With r2SCAN+rVV10, we obtain for a free-standing (110) film of 5 cation layers cut from cubic (Fm-3m) HfO2 (bare, held to its symmetry) (remark: not checked against measurements; keeps its phase only while its symmetry is held; the k-mesh can miss a band edge) an ionisation energy (mean of both faces) of 4.91 eV, an electron affinity (mean of both faces) of 1.58 eV and a calculated band gap (counting any surface states) of 3.33 eV. Calculations on a Pca2_1 Hf0.5Zr0.5O2 (010) slab in vacuum (6 cation layers) (polar axis c, Hf and Zr in alternate planes, with 1 × (3 O replaced by 2 N) on each face per 27 Å² cell) with r2SCAN+rVV10 (remark: not checked against measurements; the k-mesh can miss a band edge) yield an ionisation energy (face with the higher vacuum level) of 6.53 eV, an ionisation energy (face with the lower vacuum level) of 5.15 eV, an electron affinity (face with the higher vacuum level) of 4.08 eV, an electron affinity (face with the lower vacuum level) of 2.70 eV and a calculated band gap (counting any surface states) of 2.45 eV.